DFT results

bare Ru(0001), reaction HfCp(NMe2)3 → C11H22HfN3* + H* (by C-H scission; HfCp(NMe2)3 = (cyclopentadienyl)tris(dimethylamido)hafnium) at a full inhibitor layer of hexafluoroacetylacetone (enol) (bound by Hhfac → C5HO2F6* + ½ H2; 2.5 per nm²), 1.57 nm² cell by r2SCAN+rVV10 (remark: an unconfirmed saddle; the inhibitors move aside, over an unknown barrier) → QTAIM charge of the reacting Ru atom at the transition state 0.01 e, QTAIM charge of the reacting C atom at the transition state 0.57 e, QTAIM charge of the reacting H atom at the transition state -0.14 e
zinc-blende boron phosphide, cobalt substituting for boron (CoB) by DD-RSH-CAM (remark: this method missed its lab check on levels) → 0–0 transition energy for electron capture starting from charge state 0 1.04 eV, lattice relaxation energy for electron capture by the 0 charge state 0.13 eV, avg. phonon energy (e⁻ capture at q = 0) 82 meV, lower bound on the HR factor for electron capture at charge 0 1.6, classical barrier for nonradiative electron capture in the 0 charge state 1.61 eV, photoluminescence peak energy for radiative recombination of a conduction-band electron with the defect in charge state 0 0.91 eV
bilayer of WSSe (S-W-Se from the bottom) sliding from AbA BaB to AbA CbC stacking, atomic planes listed from the bottom, A/B/C for anions and a/b/c for cations by r2SCAN+rVV10 (remark: not checked against measurements) → energy barrier E$_{b}$ for sliding away from the AbA CbC registry 4.02 meV per unit cell, peak shear stress τ$_{peak}$ for interlayer slip from AbA BaB stacking 565 MPa
reaction HI* + O* → OH* + I* on Al-terminated θ-CuAl2(001) by RPBE//rev-vdW-DF2 (remark: not checked against measurements) → ΔE$_{rxn}$ (species adsorbed separately) -0.73 eV
gas-phase ion-pair dissociation e⁻ + MoF$_{3}$Cl → MoF$_{3}$⁺ + Cl⁻ + e⁻ by PBE0-D3(BJ)//ωB97X-D3(BJ) (remark: not checked against measurements) → thermodynamic energy threshold E$_{thr}$ at 0 K 9.33 eV
pristine TiN(100), reaction HfCl4 → HfCl4* (between the inhibitors) at a full inhibitor layer of ethanol (bound by EtOH → C2H5O* + ½ H2; 6.7 per nm²), less one molecule per cell,, surface cell area 1.78 nm² by r2SCAN+rVV10 (remark: not checked against measurements) → final-state energy with products adsorbed, relative to reactants at infinite separation -1.81 eV
am-InGaZnO$_{4}$ with a surface OH concentration of 6.9 per nm², surface O atom (bonded to Ga and 2 Zn; accepting an H bond from O; 2.9 Å below the adsorbate-free surface's top heavy atom) beside intact adsorbed SiMe2(NMe2)2, θ = 0.86 nm⁻² by r2SCAN ΔSCF on r2SCAN+rVV10 geometries (remark: its lab check passed, but had no case like this; one small patch, and a learned potential made the glass; the surface is metastable, as it has a lower form; a bond of the surface opens) → oxygen 1s ionisation energy referred to the adsorbate-free surface's vacuum level after calibration against a single measured line 535.08 eV, binding energy offset of the oxygen 1s photoemission peak from the substrate's own peak 0.53 eV, initial-state part of BE(O 1s) − BE(substrate O 1s) 0.19 eV, O 1s final-state shift vs. the substrate line 0.34 eV
F-terminated m-HfO$_{2}$($\bar{1}$11) (18.3 F nm⁻²), ligand transfer F* + AlCl(CH3)2 → Cl* + AlF(CH3)2, which hands Cl to a top Hf atom (originally bonded to 5 F and 3 O; already with 2 Cl in place of as many F; already 2.8 Å from its original site), 1.31 nm² supercell by r2SCAN+rVV10 (remark: the starting surface has a lower form; the surface is metastable, as it has a lower form) → d(Cl–Hf) of the new bond in the product 2.49 Å
hydroxylated monoclinic ZrO$_{2}$($\bar{1}$11) with 4.5 bridging OH nm⁻², reaction O-H* + Hf(NMe2)4 → O-Hf(NMe2)3* + HNMe2 (Hf(NMe2)4 = tetrakis(dimethylamido)hafnium) at a full inhibitor layer of butanethiol (bound by BuSH + OH* → C4H9S* + H2O; 3.0 per nm²), less one molecule per cell,, surface cell area 1.33 nm² by ωB97M-V//r2SCAN+rVV10 (remark: not checked against measurements) → final-state energy with products adsorbed, relative to reactants at infinite separation -1.69 eV
wurtzite-type AlN with zinc substituted on 8.33% and titanium on 8.33% of the cation sites, film orientation (0001), +1% biaxial strain, single quasi-random Al$_{40}$Zn$_{4}$Ti$_{4}$N$_{48}$ supercell, mono-domain by r²SCAN (remark: not checked against measurements) → elastic stiffness coefficient c11 (Voigt notation) 356 GPa, elastic stiffness coefficient c12 (Voigt notation) 129 GPa, elastic stiffness coefficient c13 (Voigt notation) 112 GPa, elastic stiffness coefficient c33 (Voigt notation) 304 GPa, elastic stiffness coefficient c44 (Voigt notation) 114 GPa
CCHCHCHC* → CCHCHCC* + H* on O-precovered Al/Ni-terminated NiAl(110) (8.5 O/nm²), supercell area of 0.94 nm² by r2SCAN+rVV10//rev-vdW-DF2 (remark: not checked against measurements; the layer rearranges into a higher form than its reference, and a lower one may exist) → ΔE$_{rxn}$ (species adsorbed separately) 1.20 eV
D513 Ni2Al3(11-20) with a flat, clean surface, lateral cell area of 135 Å² by r2SCAN + Boltzmann transport (remark: this method missed its lab check on pure metals) → degree of diffuse electron scattering, 1 - p (0 when purely specular) 0.084, excess resistivity × film thickness per surface, thick-film limit, mean over current directions 2.55 μΩ cm nm, one surface's contribution to (ρ − ρ$_{0}$)d in a thick film with current along [0001] 2.50 μΩ cm nm, one surface's contribution to (ρ − ρ$_{0}$)d in a thick film with current along [1$\bar{1}$00] 2.59 μΩ cm nm, surface diffuseness 1 − p of the unrelaxed structure (0 = fully specular) 0.090, dρ/d(1/t) per surface in the thick-film limit for specularity parameter p = 0 30.41 μΩ cm nm